DFT results

With DFT-r2SCAN, we obtain for RbKAuAs (Ama2) (at 1.5 GPa) (remark: doubtful) a mean electronic relative permittivity of 6.473 and a long-wavelength refractive index (mean over directions) of 2.544.
With EAM (force field), we obtain for B2 PtAl (remark: without LO-TO splitting) a highest zone-center phonon of 199 cm-1.
With DFT-HSE06, we obtain for LaCd2 (P6/mmm, no. 191) a density of states within about 0.4 eV of the Fermi level of 0.672 states/eV per atom.
With DFT-HSE06, we obtain for BSe (P63mc) a density of states within about 0.2 eV of the Fermi level of 0.258 states/eV per atom and a mean Fermi velocity of 9.041 10⁵ m/s.